DFT results

We ran PBEsol on a freestanding sheet of hafnium nitride iodide (HfNI) (biaxial in-plane strain ε = +2%) and found that its ΔE vs. the undeformed cell is 10.93 meV per atom and its average in-plane stress (tensile positive) is 4.479 N/m.
We ran PBE+D3(BJ) on HfSSe (P21/m) ([001] axis strained by +1.6%, remaining dimensions unchanged) and found that its average nearest-neighbor distance is 2.580 Å, its shortest center-to-vertex distance in the Hf coordination polyhedron is 2.533 Å and its longest Hf–neighbour distance in the first coordination sphere is 2.676 Å.